ωB97X-D3(BJ) run on gaseous Sb(NEtMe)2(OH)⁻, doublet, anion of: bis(ethylmethylamido)(hydroxo)antimony (remark: the ion is at best metastable) finished: highest Hirshfeld spin population on one ethylmethylamido ligand = 0.14, sum of Hirshfeld spin populations on O and H of the hydroxo ligand = 0.10